compound  space group  method  result
Pb2Pa2Se7  Imm2  r2SCAN+rVV10  n(Se 4p) per atom summed over filled states 4.3; barycentre of the filled part of the Se 4p band referenced to the valence band edge Ev -2.66 eV
CaSn2Sr  P4/mmm, tetragonal  r2SCAN meta-GGA  wavelength at the reflectance minimum 470 nm; R at the reflectance dip 40 %
Co6FeGa5  Cmmm, orthorhombic  r2SCAN meta-GGA  elastic tensor component C11 340 GPa; elastic tensor component C12 64.0 GPa; elastic tensor component C13 135 GPa; elastic tensor component C22 333 GPa; elastic tensor component C23 133 GPa; elastic tensor component C33 295 GPa
CuPt2Rh  R-3m, rhombohedral  r2SCAN meta-GGA  nearest-neighbour bond length d(Pt–Cu) 2.64 Å; minimum Rh–Rh interatomic distance 2.72 Å
Dy2Mo3O10(SeO3)2·H2O  P21/m  r2SCAN meta-GGA  energy offset between the first and second valence bands 0.14 eV
Au2HfTe3  P21/m  r2SCAN+rVV10  volume 27 A^3/atom
Co4P4Ta5  I4/m, tetragonal  r2SCAN meta-GGA  ωp 1.85 eV; Fermi-surface rms average of vF 1.77 ×10⁵ m/s; ρ·λ 28.0 ×10⁻¹⁶ Ω m²; smallest intraband plasma frequency 1.77 eV; largest intraband plasma frequency 1.99 eV; ρ × λ (best axis) 22.8 ×10⁻¹⁶ Ω m²
H8O8SnSr2  P2_1/c, monoclinic  r2SCAN meta-GGA  bandgap pressure coefficient αP 79.1 meV/GPa; theoretical hydrostatic deformation potential of the gap (dE_g/dlnV) -4.62 eV; theoretical dE_g^dir/d ln V -4.67 eV; hydrostatic bulk modulus 58.4 GPa